DFT results

* (101)-oriented α-cristobalite SiO2 with a single-silanol surface concentration of 4.9 × 10¹⁴ cm⁻², Si atom (in C2H8NSi; bonded to 2 H and N, and to O of the surface) of the adsorbed product of the step O-SiH(NMe2)2* → O-SiH2(NMe2)* + MeN=CH2 (earlier: SiH(NMe2)3 binds at O-H and loses NMe2 as HNMe2), at a coverage of 0.61/nm²: r2SCAN on r2SCAN+rVV10 geometries (remark: the product may have lower forms) ground-state Bader charge of Si 2.90 e, Bader charge of Si with the core hole (hole charge included) 2.49 e, ΔN_Bader of the adsorbate (core-hole state minus ground state, overestimates charge transfer) 0.23
* bare β-Si3N4 (0001) surface, surface Si atom (bonded to 3 N, and to Cl of the adsorbate; 0.3 Å below the adsorbate-free surface's top heavy atom) beside intact adsorbed SiMe3Cl, at a coverage of 0.67/nm²: r2SCAN on r2SCAN+rVV10 geometries (remark: the surface is metastable, as it has a lower form; at best metastable, as a reacted form is lower) ground-state Bader charge of Si 2.99 e, Bader charge of Si with the core hole (hole charge included) 2.79 e
* bare NiSi(010), in the setting Pnma, whose b is the shortest axis, surface Si atom (bonded to 4 Ni and Si, and to N and Si of the adsorbate; 0.1 Å above the adsorbate-free surface's top heavy atom) beside intact adsorbed SiH3(NiPr2), coverage 0.89 per nm²: r2SCAN on r2SCAN+rVV10 geometries (remark: the thin slab distorts; the surface is metastable, as it has a lower form) ground-state Bader charge of Si 0.61 e, Bader charge of Si with the core hole (hole charge included) -0.13 e
* unpassivated silicon (100) in the p(2×2) tilted-dimer structure, surface Si atom (bonded to 3 Si, and to N of the adsorbate; 0.4 Å below the adsorbate-free surface's top heavy atom; one of 2 alike) beside intact adsorbed Ti(NMe2)4, at a coverage of 0.85/nm²: r2SCAN on r2SCAN+rVV10 geometries (remark: partly dissociated, with a bond stretched by over 18%) ground-state Bader charge of Si 0.41 e, Bader charge of Si with the core hole (hole charge included) -0.50 e